Calculated properties

TaPd2 [Immm], Sb substituting for Ta, 1 in 9 by AM05 (remark: doubtful: it includes the strain energy of another functional's geometry) -> substitution energy 0.7 eV
Cs3CdCl5 [I4/mcm], Ga substituting for Cd, 1 in 4 by r²SCAN -> unit-cell edge length a 9.222 angstrom, cell parameter along the c axis 15.30 angstrom, average distance from the impurity site to the 4 nearest atoms 2.428 angstrom, ΔV_atom/V_atom -0.054 %
rubidium potassium tantalum oxide Rb2KTa3O9 [P3m1] by r²SCAN -> theoretical electronic band gap 2.8 eV
intermetallic Ti2Pd3 [C2/m], aluminum dopant on a palladium site (next to 7 Pd and 5 Ti), 1 of 18 replaced by GGA-PBEsol -> substitution energy 0.1 eV
strontium hafnium nitride SrHf3N4 [P63/mmc] by r2SCAN+rVV10 -> D(E) averaged from about 0.4 eV below to about 0.4 eV above E_F 0.239 states/eV per atom
potassium palladium arsenide K4PdAs2 [R-3m], (11-20)-oriented surface, film thickness 8.3 Å by v2-sregTM -> vacuum work function 2.8 eV
BaSrAg2AsSb [Imm2] by MACE-MPA-0 (machine-learned potential) -> V/N 29 Å^3/atom
RaPo3 [P4/mbm], (100) surface, 12.3 Å film by BEEF-vdW -> electron affinity χ 4.1 eV
intermetallic Sc6PtSn2 [P31m], gallium dopant on a tin site, 1 of 12 replaced by r²SCAN -> substitution energy 0.4 eV
BaSe2S [P-421m], (100) surface, 7.1 Å film by mTASK -> electron affinity χ 3.1 eV
Ba2PdZn4Ge3 [C222], Al substituting for Zn (site 3 of 3), 1 in 12 by r²SCAN -> unit-cell edge length a 6.387 angstrom, unit-cell parameter b 6.395 angstrom, cell parameter along the c axis 10.46 angstrom, average distance from the impurity site to the 5 nearest atoms 2.572 angstrom, ΔV_atom/V_atom 0.413 %
magnesium manganese silicide MgMnSi [P4/nmm] by HSE -> D(E) averaged from about 0.4 eV below to about 0.4 eV above E_F 0.322 states/eV per atom, spin polarization near the Fermi level 10.42 %, largest on-site spin moment 3.344 Bohr magnetons
HfCrN [P4/nmm], (100) surface, 4.6 Å film by r²SCAN (remark: doubtful) -> vacuum work function 3.8 eV
hafnium tin telluride HfSnTe2 [P4mm] by rVV10 (remark: doubtful: the cell and its end members may not have kept one structure) -> ΔE_mix vs. P4/nmm HfTe and P4/nmm SnTe 245.5 meV per atom
tin bismuth selenide SnBiSe3 [P21/m], (010)-oriented surface, film thickness 4.0 Å by LDA -> ionization potential 4.9 eV
Cd6S4TeSe [C2] by r²SCAN -> V/N 22 Å^3/atom
Cs2NaFeH6 [P-3m1] by r²SCAN (remark: doubtful: it includes the strain energy of another functional's geometry) -> ΔE_f -0.2 eV per atom
ZrAuZn2 [Fm-3m], (110) surface, 4.5 Å film by GGA-PBEsol -> vacuum work function 4.1 eV
intermetallic IrNiCu5 [Cm] by MACE-MPA-0 (machine-learned potential) -> V/N 12 Å^3/atom
Zr6RuTe2 [P31m], Se substituting for Te, 1 in 6 by GGA-PBEsol -> D(E) averaged from about 0.4 eV below to about 0.4 eV above E_F 0.796 states/eV per atom
intermetallic CaAuZn3 [C2/c], cadmium dopant on a gold site, 1 of 6 replaced by r²SCAN -> unit-cell edge length a 5.857 angstrom, unit-cell parameter b 11.37 angstrom, cell parameter along the c axis 5.820 angstrom, average distance from the impurity site to the 5 nearest atoms 2.676 angstrom, ΔV_atom/V_atom 0.927 %
ordered Cs2S0.5Se0.5 [R-3m] by PBEsol+SOC -> theoretical largest gap near E_F 1.791 eV, theoretical HOMO-LUMO energy gap ΔE_HL 1.791 eV
intermetallic Zr6MnZn5 [Immm] by GGA-PBEsol -> V/N 17 Å^3/atom
intermetallic MoPd5 [Cmmm] by HSE (remark: doubtful: it includes the strain energy of another functional's geometry) -> ΔE_f -0.1 eV per atom